r2SCAN+U run on LiFeSi4O10 (P2/c) finished: volume = 14 Å³ per atom
r2SCAN meta-GGA run on SrPtIn4 (Cmcm) finished: volume = 25 Å³ per atom
r2SCAN+D4 run on SbB15Se16 (Cm) finished: volume = 17 Å³ per atom
r2SCAN meta-GGA run on Ho5Ni2Bi (#140) finished: volume = 24 Å³ per atom
r2SCAN meta-GGA run on Rh3Sb2 (P-6m2) finished: volume = 19 Å³ per atom
r2SCAN meta-GGA run on CuTa2Te4 (#6) finished: volume = 25 Å³ per atom
r2SCAN+rVV10 run on Tl3TaSe2S2 (#42) finished: volume = 29 Å³ per atom
r2SCAN+rVV10 run on YZrSn (#139) finished: volume = 26 Å³ per atom
HSEsol run on YAg16Ga8Al7Se32 (I-4) finished: volume = 24 Å³ per atom
r2SCANh run on Zn16Si8O31Te (#1) finished: volume = 12 Å³ per atom
r2SCAN meta-GGA run on Ti3NbN4 (#221) finished: volume = 10 Å³ per atom
r2SCAN+rVV10 run on Rh4GeSb3 (#6) finished: volume = 18 Å³ per atom